First-principles data

At the r²SCAN+rVV10 level, a Ti(0001)/HfC(110) stack shows an interfacial separation of 1.35 Å.
According to r²SCAN+rVV10, Cu(111) on ZrC(110) (rock salt structure) has an interfacial separation of 1.72 Å.
According to r²SCAN+rVV10, Ba(110) on MgSiN2(100) (β-NaFeO2 structure) has an interfacial separation of 2.13 Å.
At the r²SCAN+rVV10 level, an Y(0001)/GaN(10−10) stack shows an interfacial separation of 1.96 Å.
At the r²SCAN+rVV10 level, a CuZn(110)/TeO2(101) stack shows an interfacial separation of 1.58 Å.
At the r²SCAN+rVV10 level, CoAl(110) on TiO2(101) (rutile structure) shows an interfacial separation of 1.55 Å.
According to r²SCAN+rVV10, a RuAl(110)/BeO(11−20) stack has an interfacial separation of 2.07 Å.
At the r²SCAN+rVV10 level, a Pb(001)/baddeleyite-type HfO2(111) stack shows an interfacial separation of 2.67 Å.
According to r²SCAN+rVV10, a Cr(110)/PtSi(011) stack has an interfacial separation of 1.90 Å.
According to r²SCAN+rVV10, Co(0001) on KCl(110) (rock salt structure) has an interfacial separation of 2.62 Å.
At the r²SCAN+rVV10 level, a Sb(0001)/O-terminated PdCoO2(0001) stack shows an interfacial separation of 1.98 Å.
At the r²SCAN+rVV10 level, a RuAl(110)/layered boron nitride-type BN(0001) stack shows an interfacial separation of 2.26 Å.